[HSE06] zinc oxide ZnO, interstitial N, charge +1, spin 1, about Cs symmetry, nucleus: O with 4 Zn at 1.93 to 1.98 Å, 2.95 Å from the atom with the most spin, mean of 2 alike: isotropic hyperfine interaction with the oxygen-17 nucleus = -5.54 MHz, ¹⁷O dipolar hyperfine coupling T (A∥ = a_iso + 2T) = -2.30 MHz, ¹⁷O NQCC = -0.86 MHz, asymmetry parameter η = 0.74, spin-up minus spin-down electron count in the atom's Voronoi cell = 0.025 electrons, atomic s spin population ρs (PAW sphere) = 0.001 electrons
[r2SCAN on HSE06 geometries] quartz (SiO₂) [P3₂21], pair made of a P atom occupying a Si lattice site and the O vacancy, charge 0, spin 1/2, about C1 symmetry, nucleus: O with 2 Si at 1.61 to 1.64 Å, 1.64 Å from the atom with the most spin, the higher in isotropic coupling's size of 2 such (remark: in a test radical the isotropic part was over 25% off the all-electron value): isotropic hyperfine interaction with the oxygen-17 nucleus = -53.2 MHz, ¹⁷O dipolar hyperfine coupling T (A∥ = a_iso + 2T) = -13.0 MHz
[PBEsol on HSE06 geometries] alpha-Al2O3 [R-3c], Fe on Al's site, charge -1, spin 2, about C1 symmetry, nucleus: O with 3 Al at 1.80 to 1.91 Å and 1 Fe at 2.01 Å, 2.01 Å from the atom with the most spin: isotropic hyperfine interaction with the oxygen-17 nucleus = -9.72 MHz, ¹⁷O dipolar hyperfine coupling T (A∥ = a_iso + 2T) = -2.26 MHz, ¹⁷O NQCC = 2.05 MHz, spin-up minus spin-down electron count in the atom's Voronoi cell = 0.063 electrons
[PBEsol on HSE06 geometries] monoclinic HfO₂, W atom occupying a Hf lattice site, charge 0, spin 1, about C1 symmetry, nucleus: O with 2 Hf at 2.04 to 2.11 Å and 1 W at 2.06 Å, 2.06 Å from the atom with the most spin: isotropic hyperfine interaction with the oxygen-17 nucleus = 3.07 MHz, ¹⁷O dipolar hyperfine coupling T (A∥ = a_iso + 2T) = -2.98 MHz, ¹⁷O NQCC = -2.69 MHz, spin-up minus spin-down electron count in the atom's Voronoi cell = 0.095 electrons
[DD-PBE0 on HSE06 geometries] Si2N2O [Cmc21], C on N's site, charge 0, spin 1/2, about C1 symmetry, nucleus: O with 2 Si at 1.62 Å, 2.76 Å from the atom with the most spin: isotropic hyperfine interaction with the oxygen-17 nucleus = -19.2 MHz, ¹⁷O dipolar hyperfine coupling T (A∥ = a_iso + 2T) = -3.06 MHz, ¹⁷O NQCC = -5.21 MHz, spin-up minus spin-down electron count in the atom's Voronoi cell = 0.021 electrons
[HSE06] monoclinic ZrO₂, pair made of a N atom occupying an O lattice site and the O vacancy, charge 0, spin 1/2, on the O site with 4 Zr at a mean 2.21 Å and the O site with 3 Zr at a mean 2.09 Å, about C1 symmetry, nucleus: O with 3 Zr at 2.06 to 2.15 Å, 3.61 Å from the atom with the most spin: isotropic hyperfine interaction with the oxygen-17 nucleus = -8.78 MHz, ¹⁷O dipolar hyperfine coupling T (A∥ = a_iso + 2T) = -2.70 MHz, ¹⁷O NQCC = 0.74 MHz, asymmetry parameter η = 0.67, spin-up minus spin-down electron count in the atom's Voronoi cell = 0.040 electrons, atomic s spin population ρs (PAW sphere) = 0.001 electrons
[r2SCAN on HSE06 geometries] HfZrO4 [Pc], interstitial N, polar orthorhombic phase, Hf and Zr in alternate (001) planes, charge +2, spin 1/2, about C1 symmetry, nucleus: O with 2 Zr at 2.06 to 2.18 Å and 1 Hf at 2.09 Å, 2.49 Å from the atom with the most spin (remark: in a test radical the isotropic part was over 25% off the all-electron value): isotropic hyperfine interaction with the oxygen-17 nucleus = -6.87 MHz, ¹⁷O dipolar hyperfine coupling T (A∥ = a_iso + 2T) = -3.74 MHz
[HSE06] magnesium oxide MgO, Mg vacancy, charge +2, spin 2, about D4h symmetry, nucleus: O with 5 Mg at 2.07 to 2.10 Å, 3.0 Å from the atom with the most spin, mean of 2 alike (remark: HSE06, which gave the structure, may spread the hole too far): isotropic hyperfine interaction with the oxygen-17 nucleus = -5.95 MHz, ¹⁷O dipolar hyperfine coupling T (A∥ = a_iso + 2T) = -6.75 MHz, ¹⁷O NQCC = -2.47 MHz, asymmetry parameter η = 0.00, spin-up minus spin-down electron count in the atom's Voronoi cell = 0.221 electrons, atomic s spin population ρs (PAW sphere) = 0.005 electrons
[HSE06] beta-Ga2O3 [C2/m], interstitial N, charge 0, spin 1/2, about C1 symmetry, nucleus: O with 3 Ga at 1.83 to 1.97 Å, 3.63 Å from the atom with the most spin: isotropic hyperfine interaction with the oxygen-17 nucleus = -8.43 MHz, ¹⁷O dipolar hyperfine coupling T (A∥ = a_iso + 2T) = -2.02 MHz, ¹⁷O NQCC = 4.87 MHz, asymmetry parameter η = 0.85, spin-up minus spin-down electron count in the atom's Voronoi cell = 0.011 electrons, atomic s spin population ρs (PAW sphere) = 0.001 electrons
[PBEsol on HSE06 geometries] indium gallium zinc oxide InGaZnO₄ [P2/m], antisite Zn on the In sublattice, Ga and Zn ordered in rows, charge 0, spin 1/2, on the In site with 6 O at a mean 2.19 Å, about C2h symmetry, nucleus: O with 1 Ga at 1.90 Å and 2 In at 2.16 Å, 2.82 Å from the atom with the most spin, mean of 2 alike: isotropic hyperfine interaction with the oxygen-17 nucleus = 2.57 MHz, ¹⁷O dipolar hyperfine coupling T (A∥ = a_iso + 2T) = 0.06 MHz, ¹⁷O NQCC = -2.39 MHz, spin-up minus spin-down electron count in the atom's Voronoi cell = -0.001 electrons
[DD-PBE0 on HSE06 geometries] rutile TiO2 [P42/mnm], vacancy of Ti, charge -1, spin 1/2, about C1 symmetry, nucleus: O with 1 O at 1.30 Å and 1 Ti at 2.24 Å, part of the defect and with the most spin (remark: this charge is never the stable one; the state is in doubt): isotropic hyperfine interaction with the oxygen-17 nucleus = -37.5 MHz, ¹⁷O dipolar hyperfine coupling T (A∥ = a_iso + 2T) = -92.1 MHz, ¹⁷O NQCC = 15.3 MHz, spin-up minus spin-down electron count in the atom's Voronoi cell = 0.535 electrons